AuPd2Zr (#139), copper on the palladium site, 1 out of 16 by r²SCAN+SOC (remark: doubtful: it includes the strain energy of another functional's geometry) -> substitutional energy 1.06 eV
GaV2C (#160), (11-20) surface plane, 4.3 Å thick by DFT-PBEsol -> γ_surf 2.77 J m-2